We ran rev-vdW-DF2 with spin-orbit coupling on an α-In<sub>2</sub>Se<sub>3</sub> vdW bilayer stacked AcBbA BcCaB with fourfold coordination in the two inner cation planes (planes listed from the bottom, A/B/C for anions, doped via symmetric top and back gates, Fermi-Dirac smearing of 300 K, atomic coordinates frozen) (remark: not checked against measurements) and found that its layer-resolved carrier fraction (layer 1 from the bottom, n<sub>e</sub> = 0.3×10¹³ cm⁻²) is 0.48, its layer-resolved carrier fraction (layer 2 from the bottom, n<sub>e</sub> = 0.3×10¹³ cm⁻²) is 0.52, its layer-resolved carrier fraction (layer 1 from the bottom, n<sub>e</sub> = 1×10¹³ cm⁻²) is 0.49, its layer-resolved carrier fraction (layer 2 from the bottom, n<sub>e</sub> = 1×10¹³ cm⁻²) is 0.51, its layer-resolved carrier fraction (layer 1 from the bottom, n<sub>e</sub> = 3×10¹³ cm⁻²) is 0.49 and its layer-resolved carrier fraction (layer 2 from the bottom, n<sub>e</sub> = 3×10¹³ cm⁻²) is 0.51.

We ran DFT-LDA on a vertical heterojunction of single-layer WS<sub>2</sub> over single-layer MoS<sub>2</sub> in parallel AbA CaC stacking (bottom-up stacking notation, uppercase anions, strained into a commensurate 1×1 cell, clamped-ion calculation with symmetric dual-gate doping and 300 K carriers) (remark: not checked against measurements) and found that its layer-resolved carrier fraction (layer 1 from the bottom, n<sub>e</sub> = 0.3×10¹³ cm⁻²) is 0.65, its layer-resolved carrier fraction (layer 2 from the bottom, n<sub>e</sub> = 0.3×10¹³ cm⁻²) is 0.35, its layer-resolved carrier fraction (layer 1 from the bottom, n<sub>e</sub> = 1×10¹³ cm⁻²) is 0.63, its layer-resolved carrier fraction (layer 2 from the bottom, n<sub>e</sub> = 1×10¹³ cm⁻²) is 0.37, its layer-resolved carrier fraction (layer 1 from the bottom, n<sub>e</sub> = 3×10¹³ cm⁻²) is 0.61 and its layer-resolved carrier fraction (layer 2 from the bottom, n<sub>e</sub> = 3×10¹³ cm⁻²) is 0.39.

When an α-In<sub>2</sub>Se<sub>3</sub>-like In<sub>2</sub>S<sub>3</sub> homobilayer in AcBbA BcCaB registry (bottom layer tetrahedral side up, top layer tetrahedral side down) (planes listed from the bottom, A/B/C for anions, doped via symmetric top and back gates, Fermi-Dirac smearing of 300 K, atomic coordinates frozen) is calculated with rev-vdW-DF2 (remark: not checked against measurements), the layer-resolved carrier fraction (layer 1 from the bottom, n<sub>e</sub> = 0.3×10¹³ cm⁻²) is 0.48, the layer-resolved carrier fraction (layer 2 from the bottom, n<sub>e</sub> = 0.3×10¹³ cm⁻²) is 0.52, the layer-resolved carrier fraction (layer 1 from the bottom, n<sub>e</sub> = 1×10¹³ cm⁻²) is 0.48, the layer-resolved carrier fraction (layer 2 from the bottom, n<sub>e</sub> = 1×10¹³ cm⁻²) is 0.52, the layer-resolved carrier fraction (layer 1 from the bottom, n<sub>e</sub> = 3×10¹³ cm⁻²) is 0.48 and the layer-resolved carrier fraction (layer 2 from the bottom, n<sub>e</sub> = 3×10¹³ cm⁻²) is 0.52.

When a 4-layer stack of H-MoTe2 in AbA BcB AbA BcB stacking (planes listed from the bottom, A/B/C for anions, doped via symmetric top and back gates, Fermi-Dirac smearing of 300 K, atomic coordinates frozen) is calculated with r2SCAN+rVV10 (remark: not checked against measurements), the layer-resolved carrier fraction (layer 1 from the bottom, n<sub>e</sub> = 0.3×10¹³ cm⁻²) is 0.20, the layer-resolved carrier fraction (layer 2 from the bottom, n<sub>e</sub> = 0.3×10¹³ cm⁻²) is 0.27, the layer-resolved carrier fraction (layer 3 from the bottom, n<sub>e</sub> = 0.3×10¹³ cm⁻²) is 0.39, the layer-resolved carrier fraction (layer 4 from the bottom, n<sub>e</sub> = 0.3×10¹³ cm⁻²) is 0.13, the layer-resolved carrier fraction (layer 1 from the bottom, n<sub>e</sub> = 1×10¹³ cm⁻²) is 0.25 and the layer-resolved carrier fraction (layer 2 from the bottom, n<sub>e</sub> = 1×10¹³ cm⁻²) is 0.24.